Computed values

At the r²SCAN level, the (001) orthorhombic Ni₅GeAs₂ surface (space group Immm) (t_film = 16.8 Å) shows a density of states within about 0.2 eV of the Fermi level of 0.574 states/eV per atom.